Computed values

r2SCAN run on Fe2TlSnO6 [R3], point defect Mn_{Fe} (site 2 of 2), 1 of 8 replaced (remark: doubtful: the cells may differ in a second way, such as a distortion that only some of them made, so their differences needn't come from the stated change) finished: substitution energy = -1.38 eV